Formula; Symmetry; System; Method; Remark; Result
beta-Si3N4; P63/m; germanium substitutional on silicon (Ge_Si), lowest formation energy configuration for each q; HSE06; not checked against measurements; "ε(2−/0) − E_v 4.74 eV; pressure coefficient of the (0/-2) transition level relative to the valence band maximum 8 meV/GPa; pressure coefficient of E_C − ε(0/-2) 6 meV/GPa"
Cd on W's site in free-standing monolayer 2H-WSe2; -; -; rev-vdW-DF2; such values missed their lab check; "ε(2−/−) − E_v 1.83 eV; E_c − ε(2−/−) -0.23 eV; Fermi-level position of the -1/-2 charge-state transition, with the vacuum level as zero -3.48 eV"
monoclinic HfO2; -; lead substitutional on hafnium (Pb_Hf), spin-polarized, total moment 1 μB at charge state -1 and 0 μB at charge state -2; DD-r²SCAN; one charge is never the lowest (negative U); "ε(2−/−) − E_v 3.53 eV; E_c − ε(2−/−) 3.05 eV"
α-Al2O3; R-3c; rhodium at an interstitial site (Rh_i), spin-polarized, total moment 0 μB at charge state -1 and 1 μB at charge state -2; HSE06; the same atoms are lower as another defect; "ε(2−/−) − E_v 7.64 eV; E_c − ε(2−/−) 0.47 eV"
zinc-blende SiGe; F-43m; vacancy of Si, an ordered alloy, in its lowest form at each charge; HSE06; "the spin is unsure; not checked against measurements"; "ε(0/+) − E_v 0.13 eV; pressure coefficient of the (+1/0) transition level relative to the valence band maximum -71 meV/GPa; pressure coefficient of E_C − ε(+1/0) 53 meV/GPa"
Cl on S's site in free-standing monolayer 1T-PtS2; -; -; rev-vdW-DF2; such values missed their lab check; "ε(0/+) − E_v 0.90 eV; E_c − ε(0/+) 0.86 eV; Fermi-level position of the +1/0 charge-state transition, with the vacuum level as zero -5.67 eV; ε(−/0) − E_v 1.92 eV; E_c − ε(−/0) -0.16 eV; Fermi-level position of the 0/-1 charge-state transition, with the vacuum level as zero -4.64 eV"
h-BN; -; carbon at an interstitial site (C_i); HSE06; "a lower state may be missing; a charge may not be stable; the host's gap may be too narrow; this method missed its lab check"; "ε(+/2+) − E_v 1.54 eV; E_c − ε(+/2+) 3.98 eV; ε(0/+) − E_v 1.74 eV; E_c − ε(0/+) 3.77 eV"
wurtzite AlN; P63mc; lanthanum substitutional on aluminum (La_Al); r²SCAN with HSE06 band edges + a polaron self-interaction correction; "less sure for a partly filled d or f shell; the host's gap may be too narrow"; "ε(0/+) − E_v 0.90 eV; E_c − ε(0/+) 4.70 eV"
2H-MoS2; P63/mmc; Ag on Mo's site; DD-RSH-CAM; less sure for a partly filled d or f shell; "ε(−/0) − E_v 0.55 eV; E_c − ε(−/0) 0.92 eV; ε(2−/−) − E_v 1.09 eV; E_c − ε(2−/−) 0.37 eV"
4H-SiC; -; tungsten substitutional on silicon (W_Si), substitutional site 2a, coordination number 4 with C ligands, mean bond length at the site 1.88 Å; DD-RSH-CAM; "spin-orbit coupling matters here, and is left out; less sure for a partly filled d or f shell; a charge may not be stable"; "ε(−/0) − E_v 3.23 eV; E_c − ε(−/0) 0.10 eV"
C on Cl's site in free-standing monolayer ZrNCl (β); -; -; HSE06; "a charge is only barely stable; such values missed their lab check"; "ε(−/0) − E_v 2.85 eV; E_c − ε(−/0) 0.04 eV; Fermi-level position of the 0/-1 charge-state transition, with the vacuum level as zero -4.58 eV"
ZnInGaO4; R3m; platinum substitutional on zinc (Pt_Zn); DD-RSH-CAM; "spin-orbit coupling matters here, and is left out; less sure for a partly filled d or f shell; the carriers may be the host's own; a charge may not be stable; the host's gap may be too wide"; "ε(3+/4+) − E_v 0.31 eV; E_c − ε(3+/4+) 4.16 eV"
wurtzite GaN; P63mc; platinum substitutional on gallium (Pt_Ga), spin-polarized, total moment 2 μB at charge state +1 and 3 μB at charge state 0; DD-r²SCAN; -; "ε(0/+) − E_v 1.14 eV; E_c − ε(0/+) 2.55 eV"
cubic AlSb; -; ruthenium at an interstitial site (Ru_i); DD-RSH-CAM; "a lower state may be missing; spin-orbit coupling matters here, and is left out; less sure for a partly filled d or f shell; a charge may not be stable; this method missed its lab check"; "ε(2−/0) − E_v 1.75 eV; E_c − ε(2−/0) 0.04 eV"
YAl3N4; Cm; Ta on Al's site, an ordered alloy, on the 2a site with 4 N neighbours at a mean 1.95 Å; HSE06; "spin-orbit coupling matters here, and is left out; less sure for a partly filled d or f shell; the host's gap may be too narrow"; "ε(+/2+) − E_v 2.90 eV; E_c − ε(+/2+) 0.84 eV; ε(0/+) − E_v 3.35 eV; E_c − ε(0/+) 0.39 eV"
monoclinic ZrO2; P21/c; Cl on O's site next to interstitial O, in its lowest form at each charge; r²SCAN; "one charge would lose its carrier to a band; not checked against measurements"; "ε(2−/−) − E_v 4.28 eV; pressure coefficient of the (-1/-2) transition level relative to the valence band maximum 18 meV/GPa; pressure coefficient of E_C − ε(-1/-2) -17 meV/GPa"
oxygen interstitial (O_i) in amorphous In-Zn oxide with In:Zn = 1:5; -; at a site where it rests at charge 0 as a peroxide ion, with O bonded to Zn at 1.99 Å, In at 2.21 Å, and O bonded to Zn at 2.03 Å, In at 2.20 Å, In at 2.47 Å; HSE06; "a learned potential made the glass; not checked against measurements, and a related check on crystals missed; one site in one model"; ε(2−/0) − E_v 1.40 eV
Na adsorbed on a freestanding phosphorene monolayer; -; -; r²SCAN+rVV10; "depends on the cell's size; such values missed their lab check"; "ε(0/+) − E_v 0.57 eV; E_c − ε(0/+) 0.46 eV; Fermi-level position of the +1/0 charge-state transition, with the vacuum level as zero -4.63 eV"
interstitial Mo inside the layer in free-standing monolayer 2H-MoTe2; -; -; dielectric-dependent range-separated hybrid r²SCAN; such values missed their lab check; "ε(0/+) − E_v 0.64 eV; E_c − ε(0/+) 1.26 eV; Fermi-level position of the +1/0 charge-state transition, with the vacuum level as zero -4.75 eV; ε(−/0) − E_v 1.49 eV; E_c − ε(−/0) 0.42 eV; Fermi-level position of the 0/-1 charge-state transition, with the vacuum level as zero -3.91 eV"
extra H atom on the surface of free-standing puckered monolayer SnS; -; -; HSE06; such values missed their lab check; "ε(−/+) − E_v 1.30 eV; E_c − ε(−/+) 0.93 eV; Fermi-level position of the +1/-1 charge-state transition, with the vacuum level as zero -3.91 eV"
cubic Sc2O3; Ia-3; vacancy of Sc, in its lowest form at each charge; r²SCAN; "its two charges lie on unlike sites or axes; not checked against measurements"; "ε(3−/0) − E_v 0.96 eV; pressure coefficient of the (0/-3) transition level relative to the valence band maximum 13 meV/GPa; pressure coefficient of E_C − ε(0/-3) -5 meV/GPa"
zinc-blende GaAs; F-43m; silicon–vacancy defect pair (Si_Ga–v_As), spin-polarized, total moment 0 μB at charge state 0 and 1 μB at charge state -1; HISS; "the same atoms are lower as another defect; this method missed its lab check"; "ε(−/0) − E_v 1.38 eV; E_c − ε(−/0) 0.34 eV"
2H-WS2 (monolayer, free-standing), defect: CH_S; -; -; dielectric-dependent range-separated hybrid r²SCAN; such values missed their lab check; "ε(−/0) − E_v 0.91 eV; E_c − ε(−/0) 2.02 eV; Fermi-level position of the 0/-1 charge-state transition, with the vacuum level as zero -5.52 eV"
Ru interstitial in a-Al3O3N; -; average of the lowest-energy sites of the cells; HSE06 on r²SCAN geometries; "not checked against measurements; a learned potential made the glass"; "ε(3+/4+) − E_v 0.63 eV; ε(2+/3+) − E_v 1.44 eV; ε(+/2+) − E_v 2.35 eV; ε(0/+) − E_v 3.14 eV; ε(−/0) − E_v 3.82 eV"